Calculated properties

monoclinic FePt2Pd6 (C2/m), applied [001]–[010] shear of +1.5%; DFT (PBEsol); mean nearest-neighbour distance 2.678 Å; shortest center-to-vertex distance in the Fe coordination polyhedron 2.671 Å; longest center-to-vertex distance in the Fe coordination polyhedron 2.741 Å
cubic CaSiO3 perovskite (Pm-3m), -1.5% [001] uniaxial strain; HSE06 hybrid DFT; conduction-band effective mass 0.38 m_0
rhombohedral CrRuIrGa (R3m), -1% [1-100] uniaxial strain; DFT (PBEsol) (remark: doubtful: the result may have an error that comes from the set-up or the analysis); largest on-site spin moment 2.160 μ_B
ZrTa5B6 (C2/m); r2SCAN meta-GGA; average volume per atom 12.4 Å³ per atom
hexagonal NiCrSb2 (P63/mmc); MACE-MPA-0 (machine-learned potential) (remark: not the ground state); Voigt–Reuss–Hill shear modulus 29.49 GPa; polycrystalline Young's modulus (Hill) 75.82 GPa; elastic modulus C11 90.83 GPa; elastic modulus C12 38.76 GPa; elastic modulus C13 45.17 GPa; elastic modulus C33 90.99 GPa
CdSc2SnO6 (R3), on the lattice of MgSc2SnO6; SevenNet-l3i5 (machine-learned potential); bulk elastic modulus 210 GPa
LiNbIrAl (P-42m), +0.8% biaxial strain in the (100) plane; DFT (PBEsol); average volume per atom 14.7 Å³ per atom
rhombohedral Cd3Zn4S3Te4 (R3m); DFT (PBEsol); average volume per atom 26.5 Å³ per atom
cubic Co2GaGe (Fm-3m), +2.25% [111] uniaxial strain; SCAN+rVV10; near-Fermi-level density of states (DOS, window half-width ≈ 0.2 eV) 0.320 states/eV per atom; mean Fermi velocity ⟨vF⟩ 6.140 10⁵ m/s; DOS spin polarization near EF 19.78 %; largest on-site spin moment 0.822 μ_B
NaCrF6 (Fm-3m); MS-PBEl; theoretical VBM–CBM gap 0.00 eV
tetragonal Ba2IrCuO6 (I4/m), +2% equibiaxial strain in (100); MACE-MPA-0 (machine-learned potential); energy difference ΔE with respect to the unstrained lattice 4.818 meV per atom; mean in-plane stress (negative in compression) 2.656 GPa
tetragonal In2B2PSb3 (P-4m2); DFT-LDA; near-Fermi-level density of states (DOS, window half-width ≈ 0.2 eV) 0.093 states/eV per atom
GaAlPAs (Pmm2), -1% biaxial strain in the (001) plane; GW (G₀W₀@r2SCAN); theoretical VBM–CBM gap 1.88 eV
monoclinic LaY5Sb6 (C2/m); r2SCAN meta-GGA; shortest center-to-vertex distance in the Sb coordination polyhedron 3.077 Å; longest center-to-vertex distance in the Sb coordination polyhedron 3.203 Å
triclinic C4H4Cl2 (P-1), under an applied pressure of 4.5 GPa; rVV10; theoretical min. direct gap 1.949 eV
CuCaAlSe3 (Cm); AM05; average volume per atom 25.6 Å³ per atom